Calculated properties

Crystal & System & Method & Remark & Lower bound on the transition state's imaginary frequency [cm-1] \\
\hline
amorphous SiO2 with 4.1 OH per nm² & etch step (*O)3SiCl + HCl(g) → (*O)2SiCl2 + *OH (HCl breaking the Si-O back bond), at the Si that starts bonded to O at 1.61, O at 1.62, O at 1.64 and Cl at 2.04 Å, whose 1.64 Å bond breaks, 1.45 nm² cell & r2SCAN+rVV10 & one patch of a glass that a learned potential made; one site of one small amorphous model; the reference surface relaxed to a lower form; the surface is metastable, as it has a lower form; so low a frequency is only rough & 125 \\